Simulation summary

According to DFT (r2SCAN), cubic USb (Pm-3m, No. 221) has a density of states within about 0.2 eV of the Fermi level of 0.493 states/eV per atom, a mean Fermi velocity of 2.068 10⁵ m/s, a spin polarisation near the Fermi level of 67.67 %, a shear modulus (Hill average) of 30.55 GPa, a Young's modulus (Hill average) of 81.67 GPa and a largest spin moment on one atom of 2.800 μB. When USb (phase not stated) is measured, the ordered moment is 2.78 μB (for U, 78 K, neutron diffraction).